{"formula": "ScInCrO6", "sg": "Fmm2", "xc": "LAK", "remark": "doubtful: it includes the strain energy of another functional's geometry", "energy relative to the composition-weighted average of In2CrO6 and Sc2CrO6 in their I-42m forms [meV per atom]": 14.53}